Computed values

Calculations on the (0001) facet of LiNbO3-type zinc tin trioxide (space group R3c) with GGA-PBEsol (remark: may be polar) yield a surface energy of 1.38 J/m2. With HSE, we obtain for MgCdZn2Te4 (magnesium cadmium zinc telluride) (space group I-4) a calculated band gap of 2.31 eV. Calculations on CsNa2BN2 (space group I4/mmm) (gap: own, wavelength: 450, height: 90) with r2SCAN with the gap of HSE06, with independent particles yield a highest principal refractive index at 450 nm of 2.06. Calculations on InGa4Sb5 (indium gallium antimonide) (space group Imm2) with r2SCAN+rVV10 yield a formation energy of -0.20 eV/atom. With Meep, on r2SCAN, we obtain for intermetallic HfIn (space group P4/mmm) a wire-grid extinction ratio at 365 nm of 33.4 dB and a wire-grid transmittance at 365 nm of 65 %. Calculations on Sc5SiSe5 (space group C2/m) with phonons alone in r2SCAN, at 300 K yield a mean free path of electrons at 300 K in r2SCAN, with any correction for spin-orbit coupling of 12.3 nm and a phonon-limited resistivity at 300 K of 27.95 μΩ cm. With G0W0 from r2SCAN, we obtain for intermetallic Sr2AuIn3 (space group Cm) a lifetime of electrons at 2 eV by G0W0 of 6.5 fs, an inelastic mean free path of electrons at 2 eV by G0W0 of 2.5 nm, an inelastic mean free path of electrons at 5 eV by G0W0 of 0.8 nm, a lifetime of holes at 2 eV by G0W0 of 3.7 fs and an inelastic mean free path of holes at 2 eV by G0W0 of 2.3 nm. Calculations on intermetallic Hf3Ir (space group I-42m) with r2SCAN+rVV10 yield a formation energy of -0.57 eV/atom. Calculations on TiTaSe (space group P4/nmm) with r2SCAN, with independent particles yield a film's extinction coefficient k at 365 nm of 2.21 and a film's refractive index n at 365 nm of 2.79. With r²SCAN, we obtain for cadmium tin diphosphide chalcopyrite a density of 4.77 g/cm³, an energy above competing phases of -26 meV/atom and a cohesive energy of 2.95 eV/atom. In experiments on it, the density is 4.853 g/cm³ (chalcopyrite, X-ray). With r2SCAN+rVV10, we obtain for Hg5O2F5 (space group C2/m) a volume of 14.9 Å³/atom. Calculations on intermetallic Sc2MgGa2 (space group P4/mbm) with r2SCAN with the coupling to phonons yield a Sommerfeld coefficient γ in r2SCAN, with any correction for spin-orbit coupling of 10.47 mJ/(mol K²). With HSE06, on the structure from r2SCAN, of the electrons alone, at long wavelengths, we obtain for calcium-ferrite-type CaGa2O4 (space group Pnma) a birefringence in HSE06 of 0.037 and a refractive index in HSE06 of 1.950. In the lab, CaGa2O4 (phase not stated) shows a refractive index of 1.751 (at 589 nm, least principal value). Calculations on Ba2ThSe4 (barium thorium selenide) (space group Pbam) with r2SCAN+rVV10 yield a calculated least direct gap of 2.42 eV. With r²SCAN, we obtain for Ag2HgSiS4 (space group I-42m) an electronic permittivity by r2SCAN of 6.87. With r2SCAN with the coupling to phonons, we obtain for Ti8C5 (titanium carbide) (space group R-3m) a Sommerfeld coefficient γ in r2SCAN, with any correction for spin-orbit coupling of 10.99 mJ/(mol K²). Calculations on alpha-Al4SiC4 with r2SCANh yield a formation energy of -0.20 eV/atom. Calculations on Hg2GeSiP4 (space group I-4) (temperature: 300, grain: 1) with r2SCAN+rVV10 yield a lattice thermal conductivity along c at 300 K by the Boltzmann equation in r2SCAN of 2.37 W/(m K). With r2SCAN+U, we obtain for MgFeGeO4 (space group Pnma) a volume of 11.3 Å³/atom. With r²SCAN, we obtain for YAuSi (yttrium gold silicide) (space group P-62m) a formation energy of -0.85 eV/atom. Calculations on the (401) surface of Ti5Sn2 (space group C2/m) with GGA-PBEsol yield a surface energy of 1.74 J/m2. Calculations on As2Se2S (space group C2/m) with HSE06+D3 yield a magnetic moment of 0.00 μB/atom. Calculations on HgGa4Sb4Te (space group Cm) with r2SCAN+rVV10 yield a calculated band gap of 0.26 eV. With r²SCAN, we obtain for lanthanum monogermanide (space group Pnma) (spin-orbit: if heavy) a resistivity at 300 K of a square wire 8 nm wide in r2SCAN, with any correction for spin-orbit coupling of 63.1 μΩ cm.